DFT results

Formula; Symmetry; Functional; Result
tetragonal AgCu2AsTe4; I-42m, no. 121; r2SCAN+rVV10; "phonon MFP at 50% of cumulative κL at 300 K from the Boltzmann transport equation with r2SCAN 35.7 nm; four-phonon scattering rate of heat-carrying phonons normalized to their total rate at 300 K (Boltzmann equation, r2SCAN functional) 21.3 %"
tetragonal Pd2InO4; I4_1/a, no. 88; DFT-r2SCAN; "phonon MFP at 50% of cumulative κL at 300 K from the Boltzmann transport equation with r2SCAN 21.7 nm; four-phonon scattering rate of heat-carrying phonons normalized to their total rate at 300 K (Boltzmann equation, r2SCAN functional) 10.2 %"
monoclinic Cu2ZnSnTe3Se; Cm, no. 8; r2SCAN+rVV10; "phonon MFP at 50% of cumulative κL at 300 K from the Boltzmann transport equation with r2SCAN 139.2 nm; Γ_4ph/Γ_total of heat-carrying phonons (r2SCAN+vdW, 300 K) 15 %"
tetragonal CaAgF4; I4/mcm, no. 140; DFT-r2SCAN; "phonon MFP at 50% of cumulative κL at 300 K from the Boltzmann transport equation with r2SCAN 30.6 nm; four-phonon scattering rate of heat-carrying phonons normalized to their total rate at 300 K (Boltzmann equation, r2SCAN functional) 11.0 %"
trigonal Pb2Bi2Te4S; P-3m1, no. 164; r2SCAN+rVV10; "phonon MFP at 50% of cumulative κL at 300 K from the Boltzmann transport equation with r2SCAN 14.9 nm; r2SCAN-BTE orientationally averaged lattice thermal conductivity at 300 K in the isotopically pure limit 0.90 W/(m K); four-phonon scattering rate of heat-carrying phonons normalized to their total rate at 300 K (Boltzmann equation, r2SCAN functional) 13.0 %; κL along the highest-κ direction at 300 K (r2SCAN, BTE) 1.09 W/(m K)"
perovskite GdScO3; -; DFT-r2SCAN; "phonon MFP at 50% of cumulative κL at 300 K from the Boltzmann transport equation with r2SCAN 57.0 nm; four-phonon scattering rate of heat-carrying phonons normalized to their total rate at 300 K (Boltzmann equation, r2SCAN functional) 14.5 %"
monoclinic SrAl2O4; P2_1/c, no. 14; DFT-r2SCAN; "phonon MFP at 50% of cumulative κL at 300 K from the Boltzmann transport equation with r2SCAN 19.1 nm; four-phonon scattering rate of heat-carrying phonons normalized to their total rate at 300 K (Boltzmann equation, r2SCAN functional) 11.9 %"
triclinic CuPtF6; P-1, no. 2; DFT-r2SCAN; "phonon MFP at 50% of cumulative κL at 300 K from the Boltzmann transport equation with r2SCAN 13.6 nm; four-phonon scattering rate of heat-carrying phonons normalized to their total rate at 300 K (Boltzmann equation, r2SCAN functional) 8.7 %"
In2SnS; I-42d; DFT-r2SCAN; "phonon MFP at 50% of cumulative κL at 300 K from the Boltzmann transport equation with r2SCAN 88.0 nm; four-phonon scattering rate of heat-carrying phonons normalized to their total rate at 300 K (Boltzmann equation, r2SCAN functional) 18.8 %"
monoclinic MgNiGe2O6; C2/c, no. 15; DFT-r2SCAN; "phonon MFP at 50% of cumulative κL at 300 K from the Boltzmann transport equation with r2SCAN 92.4 nm; four-phonon scattering rate of heat-carrying phonons normalized to their total rate at 300 K (Boltzmann equation, r2SCAN functional) 3.1 %; fraction of bulk lattice thermal conductivity retained at a grain size of 50 nm at 300 K (r2SCAN) 44.1 %"
monoclinic Gd2Mo3O12; C2/c, no. 15; DFT-r2SCAN; "phonon MFP at 50% of cumulative κL at 300 K from the Boltzmann transport equation with r2SCAN 2.0 nm; four-phonon scattering rate of heat-carrying phonons normalized to their total rate at 300 K (Boltzmann equation, r2SCAN functional) 19.0 %"
tetragonal SrMn2As2; I4/mmm, no. 139; DFT-r2SCAN; "phonon MFP at 50% of cumulative κL at 300 K from the Boltzmann transport equation with r2SCAN 11.6 nm; four-phonon scattering rate of heat-carrying phonons normalized to their total rate at 300 K (Boltzmann equation, r2SCAN functional) 16.0 %"
spinel CoFe2O4; Fd-3m, no. 227; DFT-r2SCAN; "phonon MFP at 50% of cumulative κL at 300 K from the Boltzmann transport equation with r2SCAN 104.2 nm; four-phonon scattering rate of heat-carrying phonons normalized to their total rate at 300 K (Boltzmann equation, r2SCAN functional) 7.0 %"
tetragonal PdSe; P4_2/mmc, no. 131; DFT-r2SCAN; "phonon MFP at 50% of cumulative κL at 300 K from the Boltzmann transport equation with r2SCAN 55.9 nm; four-phonon scattering rate of heat-carrying phonons normalized to their total rate at 300 K (Boltzmann equation, r2SCAN functional) 11.0 %"
ScNbO2(SeO3)2; P21/c; DFT-r2SCAN; "phonon MFP at 50% of cumulative κL at 300 K from the Boltzmann transport equation with r2SCAN 1.3 nm; r2SCAN-BTE orientationally averaged lattice thermal conductivity at 300 K in the isotopically pure limit 0.95 W/(m K); four-phonon scattering rate of heat-carrying phonons normalized to their total rate at 300 K (Boltzmann equation, r2SCAN functional) 34.2 %; κL along the highest-κ direction at 300 K (r2SCAN, BTE) 1.16 W/(m K)"
rhombohedral ordered BiSbTe1.5Se1.5; R3m, no. 160; r2SCAN+rVV10; "phonon MFP at 50% of cumulative κL at 300 K from the Boltzmann transport equation with r2SCAN 26.2 nm; r2SCAN-BTE orientationally averaged lattice thermal conductivity at 300 K in the isotopically pure limit 1.45 W/(m K); four-phonon scattering rate of heat-carrying phonons normalized to their total rate at 300 K (Boltzmann equation, r2SCAN functional) 6.6 %"
rhombohedral PbSiO3; R-3, no. 148; r2SCAN+rVV10; "phonon MFP at 50% of cumulative κL at 300 K from the Boltzmann transport equation with r2SCAN 112.2 nm; r2SCAN-BTE orientationally averaged lattice thermal conductivity at 300 K in the isotopically pure limit 14.68 W/(m K); four-phonon scattering rate of heat-carrying phonons normalized to their total rate at 300 K (Boltzmann equation, r2SCAN functional) 2.7 %"
tetragonal AgHg2InTe4; I-42m, no. 121; r2SCAN+rVV10; "phonon MFP at 50% of cumulative κL at 300 K from the Boltzmann transport equation with r2SCAN 15.2 nm; four-phonon scattering rate of heat-carrying phonons normalized to their total rate at 300 K (Boltzmann equation, r2SCAN functional) 42.1 %"
NiTeO4; P21/c; DFT-r2SCAN; "phonon MFP at 50% of cumulative κL at 300 K from the Boltzmann transport equation with r2SCAN 53.7 nm; four-phonon scattering rate of heat-carrying phonons normalized to their total rate at 300 K (Boltzmann equation, r2SCAN functional) 4.1 %"
orthorhombic LiMnFeO4; Imma, no. 74; DFT-r2SCAN; "phonon MFP at 50% of cumulative κL at 300 K from the Boltzmann transport equation with r2SCAN 93.1 nm; four-phonon scattering rate of heat-carrying phonons normalized to their total rate at 300 K (Boltzmann equation, r2SCAN functional) 5.1 %"
Hf2AlN MAX phase; -; DFT-r2SCAN; "phonon MFP at 50% of cumulative κL at 300 K from the Boltzmann transport equation with r2SCAN 77.2 nm; four-phonon scattering rate of heat-carrying phonons normalized to their total rate at 300 K (Boltzmann equation, r2SCAN functional) 6.9 %; lattice thermal conductivity enhancement on isotopic purification at 300 K (r2SCAN) 4.02 %"
monoclinic AsSe2; C2, no. 5; r2SCAN+rVV10; "phonon MFP at 50% of cumulative κL at 300 K from the Boltzmann transport equation with r2SCAN 10.5 nm; four-phonon scattering rate of heat-carrying phonons normalized to their total rate at 300 K (Boltzmann equation, r2SCAN functional) 15.0 %"
tetragonal CuIn2AsS2; I-4m2, no. 119; DFT-r2SCAN; "phonon MFP at 50% of cumulative κL at 300 K from the Boltzmann transport equation with r2SCAN 113.7 nm; four-phonon scattering rate of heat-carrying phonons normalized to their total rate at 300 K (Boltzmann equation, r2SCAN functional) 18.7 %"
CuIn2AsTe2; I-4m2; DFT-r2SCAN; "phonon MFP at 50% of cumulative κL at 300 K from the Boltzmann transport equation with r2SCAN 115.0 nm; four-phonon scattering rate of heat-carrying phonons normalized to their total rate at 300 K (Boltzmann equation, r2SCAN functional) 16.6 %; lattice thermal conductivity enhancement on isotopic purification at 300 K (r2SCAN) 1.05 %"